When rhombohedral TaLi2PO6 [R3] is calculated with r²SCAN (remark: doubtful: it includes the strain energy of another functional's geometry), the enthalpy of formation is -2.5 eV/atom.